Simulation summary

hydroxylated α-cristobalite SiO2(101) with 4.9 nm⁻² single (≡Si–OH) silanols, one impact of a neutral 50 eV Ar atom, normal incidence, impact parameters 0.60 Å to H (0.1 Å above the surface) and 1.31 Å to O (0.3 Å below), slab at 0 K, depth measured from the topmost host atom, positive inward
functional: r²SCAN molecular dynamics
remark: one trajectory, not a mean
distance from the impinging particle to its closest neighbor after 28.9 fs of simulation time: 1.85 Å
distance from the impinging particle to its closest neighbor after 34.8 fs of simulation time: 1.93 Å
distance from the impinging particle to its closest neighbor after 53.6 fs of simulation time: 2.21 Å
distance from the impinging particle to its closest neighbor after 74.9 fs of simulation time: 1.70 Å
distance from the impinging particle to its closest neighbor after 167.1 fs of simulation time: 2.76 Å
distance from the impinging particle to its closest neighbor after 272 fs of simulation time: 2.74 Å

N vacancy near the interface of SiO2 on Si3N4 (model 2), distance to interface 2 = 1.2 Å, in a-Si3N4, Si coordination number 3
functional: HSE06
remark: one site in one model
net spin magnetic moment in charge state 0: 1 μ_B
nearest Si–Si spacing across the vacancy for q = 0: 2.36 Å
Hirshfeld spin population of the most spin-polarized atom, Si, charge state 0: 0.47 μ_B

a Si vacancy near the interface of nitrided SiO2 on Si(110), 8.4 Å into the Si from interface 1, at a site bonded to 4 Si
functional: HSE06
remark: one site in one model; this method missed its lab check
vertical (Franck–Condon) transition level from charge state 0 to -1, above E_V of Si: 0.98 eV
E_rel (q: 0 → -1, after the vertical transition): 0.21 eV
vertical (Franck–Condon) transition level from charge state -1 to 0, above E_V of Si: 0.59 eV
E_rel (q: -1 → 0, after the vertical transition): 0.18 eV
ΔQ (0/-1): 4.0 amu^½ Å

amorphous In-Ga-Zn oxide (In:Ga:Zn = 1:2:1), O atom (bonded to 2 In and 2 Ga; 3.93 Å from the defect) at interstitial H (charge -1; as a hydroxyl; nearest metals Zn at 2.3 Å, Ga at 2.6 Å, In at 2.7 Å, In at 2.7 Å and In at 2.8 Å)
functional: r2SCAN
remark: such values missed their lab check; a learned potential made the glass; metals trap two of the electrons, and in HSE06 such forms are almost never as stable as charge +1; includes a lasting rearrangement of the glass
¹⁷O quadrupole coupling constant (C_Q): 3.83 MHz
EFG asymmetry parameter η: 0.80

polar Pca2₁ Hf0.5Zr0.5O2 containing Be on 3.12% of cation sites together with compensating O-site vacancies on 1.56% of O sites, (111)-oriented film at +2% epitaxial strain, biaxial, one Zr16Hf15BeO63 special quasirandom structure, uniform switching through the Pbcm phase, oxygen ions passing through the cation planes
functional: PBEsol
remark: not checked against measurements
polarization switching barrier: 157.8 meV per formula unit
ΔE between final and initial polarization states, E_final − E_initial, with dopants kept on their original sites: 2.3 meV per formula unit
ferroelectric polarization P_s along c, half of the total reversal 2P_s: 74.9 μC cm⁻²

C vacancy (V_C) near the SiO2/4H-SiC(1-100) interface, in 4H-SiC, d = 3.7 Å from interface 1, site CN = 4 (Si)
functional: HSE06
remark: one site in one model
net spin magnetic moment in charge state -1: 1 μ_B
nearest Si–Si spacing across the vacancy for q = -1: 2.64 Å
Hirshfeld spin population of the most spin-polarized atom, Si, charge state -1: 0.18 μ_B

free-standing HfO2 slab (parent phase: polar orthorhombic Pca21, orientation: (100), cation layers: 6), top and bottom surfaces each with 1 adsorbed H2O per 25 Å² cell, polar direction c
functional: HSE06 on r²SCAN+rVV10 geometries
remark: the same calculation in r2SCAN+rVV10 missed its lab check; the bare film is only metastable
adsorption energy per H2O relative to the bare film (negative if favorable): -1.746 eV

a-Al2O3 (7.2 OH/nm²), band of the bend of OH bonded to two Al (the highest in wavenumber of 4 such; one mode per cell) at the reacting site after the step O-H* + HfCl4 → O-HfCl3* + HCl, supercell cross-section 1.1 nm²
functional: r²SCAN+rVV10
remark: not checked against measurements; one small patch, and a learned potential made the glass; other bonds also changed, which the equation doesn't show; the product may have lower forms
IR intensity per cell from the dynamic dipole normal to the surface: 5.3 km/mol

reaction Ni(EtCp)* + H* → Ni* + EtCpH* on Ni/Si-terminated NiSi(010) (axes b < a < c), EtCpH: 1-ethylcyclopentadiene
functional: optB88-vdW//rev-vdW-DF2
remark: this method puts whole depositions too far uphill
reaction energy at infinite separation of the adsorbed species: -0.36 eV

atomic Ni adsorbed on Ni-terminated δ-Ni2Si(100) (axes b < a < c) precovered with 15.3 Si per nm², cell cross-section 1.05 nm^2
functional: rev-vdW-DF2
minimum bond length from adsorbed-species nickel to surface silicon: 2.29 Å
nearest-neighbor distance from adsorbate Ni to surface Ni: 2.55 Å

ZB InP, (H_{i} + Cd_{In}) complex, charge 0, atom: P with 1 H at 1.41 Å and 3 In at 2.57 Å, 1.4 Å from the defect
functional: r2SCAN
ground-state partial charge on phosphorus from Bader analysis: -0.10 e
defect-induced change in the Bader charge on phosphorus: 0.72 e

OH-terminated amorphous Ta2O5 (4.7 OH nm⁻²), C atom (bonded to 3 H and C) of intact adsorbed EtSH, θ = 0.79 nm⁻²
functional: PBEsol ΔSCF on r²SCAN+rVV10 geometries
remark: not checked against measurements; one small patch, and a learned potential made the glass; the surface is metastable, as it has a lower form
binding-energy shift of the C 1s photoelectron peak relative to C attached to 3 H and one C in gaseous ethanethiol: -1.35 eV

Re (P6_3/mmc), V dissolved
functional: optB86b-vdW on r²SCAN geometries
remark: the same calculation in r2SCAN missed its lab check on differences between solutes
equilibrium activation energy for diffusion by the vacancy mechanism, relative to its most stable site: 4.74 eV

cubic La2O3 (Ia-3), Pt on La's site, on the 24d site with 6 O neighbours at a mean 2.45 Å
functional: r²SCAN with HSE06 band edges
minimum stable charge q_min: -3 e

bare Ge(100), with buckled dimers (p(2×2)), surface Ge atom (bonded to 3 Ge, and to O of the adsorbate; 0.4 Å below the adsorbate-free surface's top heavy atom) beside the adsorbed product of the step H2O → OH* + H* (H2O dissociates at a bond to H), coverage 0.78 per nm²
functional: PBEsol ΔSCF on r²SCAN+rVV10 geometries
remark: a 3p hole stands in for the 3d one; the product may have lower forms
Ge 3d5/2 core-level binding energy (CLBE, from the surface's pre-adsorption vacuum level, aligned to one measured peak): 34.36 eV
Ge 3d5/2 CLS relative to the substrate component: 0.54 eV

decomposition of adsorbed CCHCHC(O)CCHCHC to adsorbed CCHCHCO and adsorbed CCHCHC on the Pt(111) surface
functional: optB88-vdW//rev-vdW-DF2
remark: the same calculation in rev-vdW-DF2 missed its lab check
energy barrier for the surface reaction from the adsorbed initial state: 0.94 eV

NiAl (Pm-3m), random substitution of aluminum by phosphorus, Al-site fraction 6%, overall site fraction 2.8/100, no phonons, direction-averaged
functional: LDA + Kubo-Greenwood on PBEsol geometries
ρ_0: 7.3 μΩ cm
ratio of residual resistivity ρ_0 to defect content: 2.6 μΩ cm per % of sites

Si(110) surface with its remaining dangling bonds terminated by H, reaction C2H2(g) → C2H2* (addition to dangling bonds; one C atom bonds to each site) at two top atoms that face each other across a trough (bare Si and bare Si), periodic surface cell, 1.25 nm²
functional: RPBE//r²SCAN+rVV10
remark: r2SCAN+rVV10 missed its lab check on barriers; its electronic state is in doubt
activation barrier relative to the adsorbed state: 0.13 eV
overall barrier height, largest energy difference between any state and a later, higher one: 0.21 eV

MoC (P-6m2), dissolved Rh, rich limits set by the pure elements or spontaneous vacancies, ignoring other compounds
functional: optB86b-vdW on r²SCAN geometries
remark: the same calculation in r2SCAN missed its lab check; this route is in doubt
activation energy for C-vacancy-mediated diffusion at equilibrium under Mo-rich conditions, referenced to the most stable site: 7.60 eV
Q (V_C mechanism, equilibrium, C-rich, from the most stable site): 8.95 eV

isolated Sr atom on substrate-free 1H-WS2 single layer with a same-side S vacancy pair on nearest-neighbour sites of the upper face
functional: r²SCAN+rVV10
remark: this method missed its lab check
binding strength at the deepest site, measured from the isolated atom (positive if bound): 4.11 eV
penetration transition-state energy vs. free atom: 5.16 eV
E_f at the lowest-energy site (μ_Sr = bulk Sr): -2.13 eV
E_TS for penetration vs. bulk Sr: 7.14 eV
energy at the most stable site relative to an adatom on the pristine sheet: -2.85 eV
energy relative to an adatom on the pristine sheet at the transition state for passing through: 6.42 eV

ZrS2 monolayer supported on a polar α-In2Se3-like Al2Se3 monolayer, 1×1 on 1×1 supercell, polar layer strained to match, polarization pointing away from ZrS2, which sits on the sixfold-coordinated side
functional: rev-vdW-DF2 with spin-orbit coupling
remark: not checked against measurements
calculated band-gap energy: 0.83 eV

the reaction SiCl2F* → SiCl2* + F* on Mo/Si-terminated tetragonal MoSi2(110)
functional: optB88-vdW//rev-vdW-DF2
remark: not checked against measurements
reaction energy at infinite separation of the adsorbed species: 0.55 eV

Al2SbAs (P-4m2), Cr on Al's site, an ordered alloy
functional: HSE06
remark: this method missed its lab check on levels
spectral width of the emission at room temperature (h⁺ capture, initial q = -1): 0.24 eV

aqueous-phase hydrolysis of the Al-Sb linkage by H3O⁺ in the Al(OH)2(H2O)-SbH2 cluster representing AlSb, hydrolytic pathway, 1 M etchant, 3 added explicit waters
functional: ωB97M-V/SMD//B3LYP-D4
remark: this method missed its lab check; includes the metal's uptake of water; the metal may hold too few waters
electronic energy of the first transition state relative to the separated reactants (Al-Sb breaks): -63.4 kJ/mol
electronic energy of the intermediate relative to the separated reactants (with the bond broken and no new group other than water on the metal): -108.9 kJ/mol
electronic energy change from the isolated reactants to transition state 2 (hydrogen transfer): -86.0 kJ/mol
ΔE_el(separated reactants → product complex): -157.5 kJ/mol